transition-state theory on RPBE//r2SCAN+rVV10 gives the etch step (*O)2SiF2 + H2O(g) → (*O)SiF2(OH) + *OH (H2O breaking the Si-O back bond; once the site has reacted with 1 HF) on a-SiO₂ with a free-OH surface coverage of 1.4 groups/nm² (at the Si that starts bonded to F at 1.58, F at 1.58, O at 1.59 and O at 1.61 Å, whose 1.61 Å bond breaks, 1.45 nm² cell) (remark: r2SCAN+rVV10 missed its lab check on barriers; one patch of a glass that a learned potential made; one site of one small amorphous model; the surface is metastable, as it has a lower form) a base-10 logarithm of the reaction rate in s⁻¹ per unoccupied site, starting from the gaseous reactant at 1 Torr and 25 °C of -23.4, a base-10 logarithm of the reaction rate in s⁻¹ per unoccupied site, starting from the gaseous reactant at 1 Torr and 250 °C of -12.7 and a base-10 logarithm of the reaction rate in s⁻¹ per unoccupied site, starting from the gaseous reactant at 1 Torr and 600 °C of -6.8.

transition-state theory on HSE06-D3(BJ)//r2SCAN+rVV10 predicts that the etch step (*Ge)SiH2(OH) + HCl(g) → *GeH + SiH2Cl(OH)(g) (HCl breaking the last Si-Ge back bond) on (111) surface of germanium with every outermost atom terminated by a single hydrogen atom (1.25 nm² cell) (remark: r2SCAN+rVV10 missed its lab check on barriers) has a base-10 logarithm of the reaction rate in s⁻¹ per unoccupied site, starting from the gaseous reactant at 1 Torr and 25 °C of -15.5, a base-10 logarithm of the reaction rate in s⁻¹ per unoccupied site, starting from the gaseous reactant at 1 Torr and 250 °C of -7.8, a base-10 logarithm of the reaction rate in s⁻¹ per unoccupied site, starting from the gaseous reactant at 1 Torr and 600 °C of -3.6, a base-10 logarithm of the first-order rate constant in s⁻¹ for reaction of the adsorbed reactant at 25 °C of -10.6, a base-10 logarithm of the first-order rate constant in s⁻¹ for reaction of the adsorbed reactant at 250 °C of -0.9 and a base-10 logarithm of the first-order rate constant in s⁻¹ for reaction of the adsorbed reactant at 600 °C of 4.3.

transition-state theory on rev-vdW-DF2//r2SCAN+rVV10 gives the reaction SnH4(g) + H* → SnH3* + H2(g) (exchange with a surface group; the molecule's Sn atom gives one of its own H atoms to the leaving group, and takes the surface's) at a surface Si atom on H-passivated Si(111) (1.15 nm² cell) (remark: not checked against measurements) a base-10 logarithm of the forward reaction rate (s⁻¹ per vacant site) for the gaseous reactant at 1 Torr and 400 °C of -7.8, a base-10 logarithm of the forward reaction rate (s⁻¹ per vacant site) for the gaseous reactant at 1 Torr and 600 °C of -4.8, a base-10 logarithm of the forward reaction rate (s⁻¹ per vacant site) for the gaseous reactant at 1 Torr and 800 °C of -2.8 and a base-10 logarithm of the forward reaction rate (s⁻¹ per vacant site) for the gaseous reactant at 1 Torr and 1000 °C of -1.5.